Calculated properties

HSE06 gives Sb4Te3 (space group R-3m) (remark: doubtful) a calculated width of the largest electronic gap close to EF of 0.279 eV and a calculated energy separation between the highest filled and lowest empty states of 0.279 eV.